First-principles data

## CaCu$_4$Al$_8$ (I4/mmm)
r2SCAN results
average volume per atom: 15.1 Å³ per atom

## diindium trioxide (In$_2$O$_3$) (C2/m), (001)-oriented surface, t$_{film}$ = 19.8 Å
SevenNet-0 (machine-learned potential) results
surface energy per unit area: 0.70 J m⁻²

## Zr$_2$Sn$_3$S$_3$Se$_7$ (Cm), atomically thin sheet, 2L
r2SCAN+D3(BJ) results
remark: doubtful
E$_{vac}$ − E$_{CBM}$: 6.01 eV

## La$_2$PtPd$_2$(100) surface (Immm), t$_{film}$ = 12.4 Å
MACE-MPA-0 (machine-learned potential) results
surface energy per unit area: 1.02 J m⁻²

## Fe$_8$Ni (I4/mmm)
PET-OMat-S (machine-learned potential) results
K$_0$: 139 GPa

## Ca3ZrPd4 (P4/mmm), Hf substituting for Zr, 1 in 4
r2SCAN results
DOS within ~0.4 eV of E$_F$: 0.463 states/eV per atom

## UIr$_2$Si$_2$(100) surface (P4/nmm), t$_{film}$ = 6.1 Å
rVV10 results
remark: not the ground state
work function φ: 4.45 eV

## ScIn2Al2N5 (Cm)
PET-MAD-S 1.6+D3(BJ) (machine-learned potential) results
K$_0$: 167 GPa

## Hf$_2$Sn, (001)-cut slab, film thickness ~14 Å
PBEsol results
DOS within ~0.2 eV of E$_F$: 1.192 states/eV per atom

## Fe$_2$Pt$_9$Au (P4/mmm), Al dopant on a Pt site (site 3 of 4), 1 in every 36 substituted
PBEsol results
substitutional energy: -1.87 eV

## BaAg$_2$GaGe(100) surface (P4/nmm), t$_{film}$ = 6.8 Å
HSE06 results
remark: doubtful
DOS within ~0.2 eV of E$_F$: 0.439 states/eV per atom

## Ta$_2$PdAl$_3$(10$\bar{1}$0) surface (P6$_3$/mmc), t$_{film}$ = 8.9 Å
PBEsol results
calculated energy band gap: 0.00 eV